Computed values

## hexagonal CdSe, (10-10) surface, 14.8 Å film
LAK results
CBM depth below vacuum: 4.15 eV
measured: CdSe (hexagonal, P63mc): electron affinity = 4.95 eV

## Cd4S2TeSe (space group #6)
WC results
V/N: 27.6 Å^3/atom

## LaLuRh6B4 (space group #191)
optB88-vdW results
remark: doubtful: it includes the strain energy of another functional's geometry
heat of formation: -0.66 eV/atom

## LaRhSi3 (space group #107), (100) surface, 8.5 Å film
PBEsol results
remark: doubtful
near-Fermi-level density of states (DOS, window half-width ≈ 0.2 eV): 0.482 states/eV per atom